DFT results

| crystal | case | functional | remark | energy barrier from the adsorbed reactants to the transition state [eV] | saddle-point energy relative to the separated-reactant asymptote [eV] | reverse barrier [eV] | largest energy rise from any state to a later one on the reaction profile (overall barrier) [eV] |
|---|---|---|---|---|---|---|---|
| Cl-terminated Si(100)-(2×1) (one Cl per dimer atom) | etch step (*Si)2CCl2 + HCl(g) → (*Si)CHCl2 + *SiCl (HCl breaking the C-Si back bond; once the site has reacted with 1 Cl2; C in place of the reacting Si atom), 1.18 nm² surface cell | rev-vdW-DF2//r²SCAN+rVV10 | r2SCAN+rVV10 missed its lab check on barriers; a lower path may exist; includes the strain of a crowded layer | 2.04 | 1.89 | 2.33 | 2.04 |